DFT results

Calculations on a neutral S vacancy (2-fold site) in Bi2S3 (P-1) (30-atom cell, Bi-rich) with optB88-vdW (remark: doubtful: it includes the strain energy of another functional's geometry) yield a defect formation energy of 0.91 eV.
With MGGAC, we obtain for a (101) thin film of NbIr (~9 Å thick, outermost Nb replaced by V) a magnetic moment per atom of 0.41 μB per atom.